Computed values

LDA (VWN) gives Ti2CuAg3 in P-6m2 (+0.75% biaxial strain in the (11-20) plane) a calculated bandgap energy of 0.0 eV.

LAK gives TiAl2Si2 in P-3m1 an atomic volume of 17 Å3/atom.

r2SCAN+SOC gives V4Rh in I4/m (on the lattice of Ta4Rh) an average DOS within approximately ±0.2 eV of the Fermi level of 1.026 states/eV per atom.

BEEF-vdW gives HfZrB4 in Pmma (2 + 2 superlattice) an average DOS within approximately ±0.4 eV of the Fermi level of 0.098 states/eV per atom.

PET-OMAD-S (machine-learned potential) gives Ti3Ru in Pm-3n (remark: doubtful: the cell is unstable against strain in DFT) a shear modulus (VRH average) of 14.25 GPa, a Hill Young's modulus E_H of 41.38 GPa, a C11 of 161.8 GPa, a C12 of 135.2 GPa, a C44 of 14.93 GPa and a Poisson's ratio from the Hill-averaged bulk and shear moduli of 0.452.

r²SCAN gives Sc2AsPO6 in R3m a mass density of 3.371 g/cm3, a ⟨d_NN⟩ of 1.785 Å, a cell parameter a of 5.704 Å, a c-axis length of 15.31 Å, an average distance from As to its 3 nearest neighbors of 1.799 Å and an average distance from P to its 3 nearest neighbors of 1.652 Å.

evGW0@r2SCAN gives GeSi2 in P-3m1 (+3% (0001) biaxial strain) a calculated bandgap energy of 0.9 eV.

HSE06 predicts that InSc in P4/mmm has an atomic volume of 22 Å3/atom.

rev-vdW-DF2 gives SnZnS2 in R3m a C13 of 8.76 GPa, a C33 of 28.60 GPa, a C44 of 7.96 GPa and a Poisson's ratio from the Hill-averaged bulk and shear moduli of 0.263.

LDA predicts that Ti4W5 in P-3m1 has an average DOS within approximately ±0.2 eV of the Fermi level of 1.275 states/eV per atom.

r2SCAN50 predicts that Ga3AlP2As2 in P3m1 (uniaxial [1-100] strain of +1.6%) has a calculated bandgap energy of 3.9 eV.

r²SCAN predicts that Zn2InGa in P4/mmm (remark: doubtful: the k-mesh, or the interpolation on it, may be too coarse) has a cell parameter a of 3.013 Å and a c-axis length of 7.991 Å.

WC predicts that Co2NiZnN in P4/mmm has an average DOS within approximately ±0.2 eV of the Fermi level of 0.939 states/eV per atom, a spin polarization near the Fermi level of -28.87 % and a maximum site-projected spin moment of 0.829 μ_B.

r²SCAN predicts that CaO2 in C2/c has an atomic volume of 12 Å3/atom.

HSE06 gives OsRu3Se8 in R-3 a calculated bandgap energy of 1.0 eV.

rVV10+U gives Pb2ZnO2Cl2 in C2/m a maximum zone-centre phonon frequency ω_max of the modelled cell of 549.9 cm⁻¹.